Task: estimate the mBEEF result for tetragonal Co2Fe6NiPd (#99) (remark: doubtful: it includes the strain energy of another functional's geometry).
Answer: enthalpy of formation -0.15 eV atom⁻¹

Q: What does GGA-PBEsol give for rhombohedral Au2ScSn (#166)?
A: The enthalpy of formation is -0.62 eV atom⁻¹.

Task: estimate the vdW-DF-cx result for tetragonal CdCu3O6Sn2 (#99) (remark: doubtful: it includes the strain energy of another functional's geometry).
Answer: enthalpy of formation -0.95 eV atom⁻¹

Task: estimate the GGA-PBEsol result for tetragonal In3Ti4W (#123).
Answer: enthalpy of formation -0.19 eV atom⁻¹

Task: estimate the r²SCAN result for hexagonal AuIn3La3Pt2 (#189).
Answer: enthalpy of formation -1.03 eV atom⁻¹

Task: estimate the GGA-PBEsol result for tetragonal BaCl4Pb (#123).
Answer: enthalpy of formation -1.91 eV atom⁻¹

Task: estimate the vdW-DF-C09 result for tetragonal Ag2Pd5Te (#107).
Answer: enthalpy of formation -0.12 eV atom⁻¹

Task: estimate the r2SCAN+SOC result for monoclinic Ag5Lu (#12) (remark: doubtful: it includes the strain energy of another functional's geometry).
Answer: enthalpy of formation -0.11 eV atom⁻¹

Task: estimate the BEEF-vdW result for monoclinic AgAu2Cu2Zn2 (#12) (remark: doubtful: it includes the strain energy of another functional's geometry).
Answer: enthalpy of formation -0.05 eV atom⁻¹

Task: estimate the vdW-DF result for monoclinic Ge2Sc2Se7 (#12).
Answer: enthalpy of formation -0.72 eV atom⁻¹

Q: What does HSE give for tetragonal GaRu2U2 (#127) (remark: doubtful: it includes the strain energy of another functional's geometry)?
A: The enthalpy of formation is -0.37 eV atom⁻¹.

Q: What does rVV10 give for triclinic C10H2F4O2Te (#2)?
A: The enthalpy of formation is -0.43 eV atom⁻¹.

Task: estimate the GGA-PBEsol result for tetragonal HfNiRuZr (#99).
Answer: enthalpy of formation -0.54 eV atom⁻¹

Task: estimate the PET-OMAD-S (machine-learned potential) result for monoclinic CMoSi2WY2 (#8).
Answer: enthalpy of formation -0.60 eV atom⁻¹

Q: What does HSE give for orthorhombic Co2Ge3Ti3W (#38)?
A: The enthalpy of formation is -0.42 eV atom⁻¹.

Task: estimate the PET-MAD-S 1.6 (machine-learned potential) result for Hg2Pt2Ga (Immm).
Answer: enthalpy of formation -0.25 eV atom⁻¹

Q: What does r2SCAN+D4 give for uzonite (As4S5) (remark: doubtful: it includes the strain energy of another functional's geometry)?
A: The enthalpy of formation is -0.21 eV atom⁻¹.

Task: estimate the vdW-DF-C09 result for tetragonal Cd2GaLiTe4 (#121).
Answer: enthalpy of formation -0.44 eV atom⁻¹

Q: What does GGA-PBEsol give for tetragonal AgBaPTe4 (#82) (remark: doubtful: it relaxed to a cell whose proportions differ from the given one's by over 8%)?
A: The enthalpy of formation is -0.34 eV atom⁻¹.

Task: estimate the r²SCAN result for wurtz-kesterite Ag2S4SiZn.
Answer: enthalpy of formation -0.62 eV atom⁻¹

Q: What does AM05 give for MnIn2AlO6 (R3) (remark: doubtful: it includes the strain energy of another functional's geometry)?
A: The enthalpy of formation is -1.86 eV atom⁻¹.

Q: What does r²SCAN give for orthorhombic Co2Ni4PdPt (#25)?
A: The enthalpy of formation is -0.02 eV atom⁻¹.

Task: estimate the GGA-PBEsol result for cubic CMo (#216).
Answer: enthalpy of formation 0.46 eV atom⁻¹
Measurements on CMo (phase not stated) find a formation enthalpy of -2 kcal/mol, or -0.0434 eV/atom (298 K).

Q: What does LAK give for orthorhombic AlKSeTe (#17) (remark: doubtful: it includes the strain energy of another functional's geometry)?
A: The enthalpy of formation is -1.05 eV atom⁻¹.